r²SCAN+rVV10 run on clean tungsten (110) surface, reaction Ru(tmm)(CO)3 → Ru(CO)3* + tmm* (Ru(tmm)(CO)3 = tricarbonyl(trimethylenemethane)ruthenium), 1.13 nm² cell finished: Ru-C interatomic distance at the TS geometry (min. of 4 bonds broken in the reaction) = 2.65 angstrom, longest of the 4 scissile Ru–C bond lengths in the TS geometry = 4.78 angstrom, lower limit of the transition-state imaginary frequency = 86 cm⁻¹
r²SCAN+rVV10 run on clean molybdenum (110) surface, reaction Ru(dmbd)(CO)3 → Ru(dmbd)(CO)2* + CO* (Ru(dmbd)(CO)3 = tricarbonyl(2,3-dimethylbutadiene)ruthenium), 1.12 nm² cell finished: d_TS(Ru–C) of the bond cleaved in the reaction = 2.82 angstrom, lower limit of the transition-state imaginary frequency = 34 cm⁻¹
r²SCAN+rVV10 run on clean copper (111) surface, reaction RuCpEt(CO)2 → Ru(C5H5)(CO)2* + Et* (RuCpEt(CO)2 = dicarbonyl(cyclopentadienyl)(ethyl)ruthenium), 0.88 nm² cell (remark: the saddle may be that of another motion) finished: d_TS(Ru–C) of the bond cleaved in the reaction = 3.01 angstrom, lower limit of the transition-state imaginary frequency = 36 cm⁻¹
r²SCAN+rVV10 run on bare Co(0001), reaction Ru(tmm)(CO)3 → Ru(tmm)(CO)2* + CO* (Ru(tmm)(CO)3 = tricarbonyl(trimethylenemethane)ruthenium), 0.84 nm² cell finished: d_TS(Ru–C) of the bond cleaved in the reaction = 2.50 angstrom, lower limit of the transition-state imaginary frequency = 218 cm⁻¹
r²SCAN+rVV10 run on amorphous Ta2O5 with 4.7 OH/nm², reaction Ru(PhEt)(Et-chd) → RuC8H12* + C8H10* (Ru(PhEt)(Et-chd) = (1-ethyl-1,4-cyclohexadiene)(ethylbenzene)ruthenium), 1.27 nm² cell (remark: crowded by its periodic images; one patch of a glass that a learned potential made; the saddle may be that of another motion; the slab has a lower form) finished: d_TS(Ru–C) of the bond cleaved in the reaction = 3.17 angstrom, lower limit of the transition-state imaginary frequency = 53 cm⁻¹
r²SCAN+rVV10 run on (2×2)-O/Ru(0001) with 1/4 ML of O at hcp sites, reaction Ru(tmm)(CO)3 → Ru(tmm)(CO)2* + CO* (Ru(tmm)(CO)3 = tricarbonyl(trimethylenemethane)ruthenium), 1.01 nm² cell finished: d_TS(Ru–C) of the bond cleaved in the reaction = 2.16 angstrom, lower limit of the transition-state imaginary frequency = 133 cm⁻¹